Calculated properties

r²SCAN gives Al₂Fe₁₅N₃Sm₂ in No. 166 a bulk modulus of 153 GPa.

r²SCAN predicts that B₂Ni₃Zn in No. 12 has a bulk modulus of 216 GPa.

r²SCAN gives Ruddlesden–Popper Li₂Nb₂O₇Sr in No. 63 a bulk modulus of 120 GPa.

r²SCAN predicts that BaO₉Ta₇ in No. 123 has a bulk modulus of 235 GPa.

r2SCAN+U predicts that Sr6YMn(BO3)6 in P-1 has a bulk modulus of 87 GPa.

r2SCAN+U gives Li₁₁Mn₁₃O₃₂ in No. 12 a bulk modulus of 119 GPa.

r2SCAN+U+rVV10 predicts that F₆MgTi in No. 148 has a bulk modulus of 25 GPa.

r2SCAN+rVV10 predicts that AlAs₃In₂ in No. 119 has a bulk modulus of 66 GPa.

r²SCAN gives K₆O₇Ti₂ in No. 14 a bulk modulus of 37 GPa.

r²SCAN gives NiHfF6 in R-3 a bulk modulus of 15 GPa.

r2SCAN+rVV10 predicts that SeSn₂Te₂ in No. 166 has a bulk modulus of 34 GPa.

GGA-PBEsol predicts that HfZnGa in P-6m2 has a bulk modulus of 129 GPa.